compound  space group  case  functional  remark  surface energy [J/m2]
ordered Cd₀.₅Hg₀.₅S  R3m, #160  (11-20) face, film 4.1 angstroms in thickness  PET-MAD-S 1.6 (machine-learned potential)  -  0.29
SnSiO4  C2221  (110) surface, 15.3 Å film  SevenNet-0 (machine-learned potential)  -  0.50
B₄ReV  P-6m2, #187  (11-20) face, film 4.3 angstroms in thickness  DFT-PBEsol  -  3.72
AlInO₃  C2/m, #12  (100) face, film 6.4 angstroms in thickness  DFT-PBE  -  0.35
M'-YTaO4  P2/c  (010) surface, 10.8 Å film  DFT-PBE  doubtful: it includes the strain energy of another functional's geometry  0.60
ordered Ge₀.₅Si₀.₅O₂  Cmmm, #65  (010) face, film 12.4 angstroms in thickness  DFT-PBE  -  0.85
Cu3In2AlO6  C2/m  (100) surface, 14.1 Å film  DFT-PBEsol  -  1.79
CNbV  P3m1, #156  (11-20) face, film 6.0 angstroms in thickness  DFT-PBEsol  -  3.42